DFT results

OS₈W₃ (space group #65) / hybrid DFT (HSE06) / density of states within about 0.4 eV of the Fermi level 0.352 states/eV per atom
B₄NbTi (space group #47), (1,1) superlattice / r²SCAN+SOC / density of states within about 0.4 eV of the Fermi level 0.242 states/eV per atom
Al₂FeMo₃ (space group #156) / DFT-PBEsol (remark: not the ground state) / density of states within about 0.4 eV of the Fermi level 0.675 states/eV per atom / spin polarisation near the Fermi level 14.92 % / shear modulus (Hill average) 74.85 GPa / Young's modulus (Hill average) 199.4 GPa / highest zone-centre vibration of the computed cell 386.6 cm⁻¹ / largest spin moment on one atom 1.609 μB
BMo₂ (space group #162) / LAK / density of states within about 0.4 eV of the Fermi level 0.484 states/eV per atom